The reaction O-GeH3* + H2O → O-GeH2(OH)* + H2 (co-reactant's ligand exchange; following O-H* + Ge2H6 → O-GeH3* + GeH4; the grafted Ge is bonded to one O of the surface; GeH3 = germyl) on α-cristobalite SiO₂(101) slab with 4.9 single Si–OH groups per square nanometer of surface (1.63 nm² supercell) was studied in transition-state theory on rev-vdW-DF2//r²SCAN+rVV10 (remark: r2SCAN+rVV10 missed its lab check on barriers), where its base-10 logarithm of the forward reaction rate (s⁻¹ per vacant site) for the gaseous reactant at 1 Torr and 100 °C equals -13.0, its base-10 logarithm of the forward reaction rate (s⁻¹ per vacant site) for the gaseous reactant at 1 Torr and 200 °C equals -10.3, its base-10 logarithm of the forward reaction rate (s⁻¹ per vacant site) for the gaseous reactant at 1 Torr and 300 °C equals -8.6, its base-10 logarithm of the forward reaction rate (s⁻¹ per vacant site) for the gaseous reactant at 1 Torr and 400 °C equals -7.3, its log10 k for the surface reaction of the adsorbed reactant (k in s⁻¹, 100 °C) equals -10.6 and its log10 k for the surface reaction of the adsorbed reactant (k in s⁻¹, 200 °C) equals -6.2.
The etch step (*Ge)(*GeH)2GeH + NF2(g) → (*Ge)(*GeH)2Ge• + NHF2(g) (NF2• taking H) on slab of Ge(110) whose top-layer atoms are each capped with one H (1.36 nm² surface cell) was studied in transition-state theory on HSE06-D3(BJ)//r²SCAN+rVV10 (remark: this method missed its lab check on barriers; semilocal DFT tends to lower or remove radicals' barriers), where its base-10 logarithm of the reaction rate in s⁻¹ per unoccupied site, starting from the gaseous reactant at 1 Torr and 25 °C equals -1.6, its base-10 logarithm of the reaction rate in s⁻¹ per unoccupied site, starting from the gaseous reactant at 1 Torr and 250 °C equals 0.2 and its base-10 logarithm of the reaction rate in s⁻¹ per unoccupied site, starting from the gaseous reactant at 1 Torr and 600 °C equals 1.4.
The reaction GeCl4(g) + H* → GeCl3* + HCl(g) (exchange with a surface group; the two bonds swap partners) at a surface Si atom on H-covered Si(111) (1.15 nm² cell) was studied in transition-state theory on RPBE//r²SCAN+rVV10 (remark: not checked against measurements), where its log₁₀ of the rate of crossing the barrier from the gas, per free site, in s⁻¹, at p = 1 Torr and T = 400 °C equals -18.2, its log₁₀ of the rate of crossing the barrier from the gas, per free site, in s⁻¹, at p = 1 Torr and T = 600 °C equals -13.4, its log₁₀ of the rate of crossing the barrier from the gas, per free site, in s⁻¹, at p = 1 Torr and T = 800 °C equals -10.3 and its log₁₀ of the rate of crossing the barrier from the gas, per free site, in s⁻¹, at p = 1 Torr and T = 1000 °C equals -8.1.